Computed values

Task: estimate the PBEsol result for Ni6Au2Sn7Pb5 [Pm].
Answer: average DOS within approximately ±0.4 eV of the Fermi level 0.430 states/eV per atom and energy of mixing ΔE_mix (reference states: Ni3AuSn6 and Ni3AuPb6, both in space group R-3m) 15.52 meV atom⁻¹

Q: What does r²SCAN+rVV10 give for Mg6VCrO8 [P4/mmm]?
A: The average DOS within approximately ±0.4 eV of the Fermi level is 0.063 states/eV per atom, the spin polarisation near the Fermi level is 98.25 % and the largest on-site spin moment is 3.364 μB.

Q: What does r²SCAN+D3(BJ) give for a neutral Pt vacancy (site 2 of 3) in Ca2MgPt4Ge3 [C222] (30 atoms/cell)?
A: The average DOS within approximately ±0.4 eV of the Fermi level is 0.437 states/eV per atom.

Q: What does r2SCAN give for a Li dopant on a Nb site in A15 Nb3Pt [Pm-3n] (substitution level 1/24)?
A: The average DOS within approximately ±0.4 eV of the Fermi level is 0.901 states/eV per atom.

Task: estimate the N12 result for a Sc dopant on a Zr site in ZrNi2P2 [I4/mmm] (substitution level 1/5).
Answer: average DOS within approximately ±0.4 eV of the Fermi level 0.332 states/eV per atom

Q: What does r²SCAN+SOC give for a neutral In vacancy in Zr3Au2In [P4/mmm] (24-atom cell)?
A: The average DOS within approximately ±0.4 eV of the Fermi level is 0.961 states/eV per atom.

Q: What does HSE06 give for IrPdNi2Si2 [P4mm]?
A: The average DOS within approximately ±0.4 eV of the Fermi level is 0.244 states/eV per atom.

Q: What does r²SCAN+SOC give for a neutral Ta vacancy (site 3 of 3) in Ta3Mo [P-1] (32-atom cell)?
A: The average DOS within approximately ±0.4 eV of the Fermi level is 0.973 states/eV per atom.

Task: estimate the BEEF-vdW result for a neutral Sc vacancy in MgSc2Al9 [P4/mmm] (48 atoms/cell).
Answer: average DOS within approximately ±0.4 eV of the Fermi level 0.363 states/eV per atom

Q: What does r2SCAN give for La3FeGa3Ge2 [P31m]?
A: The average DOS within approximately ±0.4 eV of the Fermi level is 0.453 states/eV per atom.

Q: What does HISS give for a neutral Pt-on-Bi antisite defect (site 1 of 2) in Sr8PtBi5 [I-4] (28 atoms/cell)?
A: The average DOS within approximately ±0.4 eV of the Fermi level is 0.422 states/eV per atom.

Task: estimate the r2SCAN result for a Bi dopant on a S site (site 3 of 3) in enargite-type Cu3SbS4 (substitution level 1/16).
Answer: average DOS within approximately ±0.4 eV of the Fermi level 0.386 states/eV per atom

Q: What does r2SCAN give for LaPd9In2 [P4/mmm]?
A: The average DOS within approximately ±0.4 eV of the Fermi level is 0.596 states/eV per atom.

Q: What does PBEsol give for a neutral W vacancy in VW2B2 [P4/mbm] (30-atom cell)?
A: The average DOS within approximately ±0.4 eV of the Fermi level is 0.423 states/eV per atom.

Q: What does r2SCAN give for Sc5Pd4Au [P4/mmm]?
A: The average DOS within approximately ±0.4 eV of the Fermi level is 0.667 states/eV per atom.

Q: What does MVS give for ZrTa2C3 [C2/c]?
A: The average DOS within approximately ±0.4 eV of the Fermi level is 0.261 states/eV per atom.

Q: What does PBEsol give for a Sr dopant on a Ca site in Ca2RhAl3 [R-3m] (substitution level 1/8)?
A: The average DOS within approximately ±0.4 eV of the Fermi level is 0.522 states/eV per atom.

Task: estimate the WC result for RhNi2Zn3 [P4/mmm].
Answer: average DOS within approximately ±0.4 eV of the Fermi level 0.418 states/eV per atom

Task: estimate the HSE06 result for ordered Ba0.5Ca0.5Au5 [Pmmm].
Answer: average DOS within approximately ±0.4 eV of the Fermi level 0.305 states/eV per atom

Q: What does r²SCAN+SOC give for a neutral native La interstitial in La8P3NTe4 [R-3m] (32 atoms/cell)?
A: The average DOS within approximately ±0.4 eV of the Fermi level is 0.397 states/eV per atom.

Q: What does PBEsol give for a Hg dopant on a Ga site in ordered In0.6Ga0.4Te [C2/m] (substitution level 1/6)?
A: The average DOS within approximately ±0.4 eV of the Fermi level is 0.379 states/eV per atom.

Task: estimate the M11-L result for a Ta dopant on a Zr site in Mg2ScZrAu2Ag2 [P-4m2] (substitution level 1/4).
Answer: average DOS within approximately ±0.4 eV of the Fermi level 0.501 states/eV per atom

Q: What does r²SCAN+D3(BJ) give for Ta3WS6Te2 [P1]?
A: The average DOS within approximately ±0.4 eV of the Fermi level is 0.492 states/eV per atom.

Q: What does PBEsol give for Ta7Mo [P2/m]?
A: The average DOS within approximately ±0.4 eV of the Fermi level is 1.206 states/eV per atom.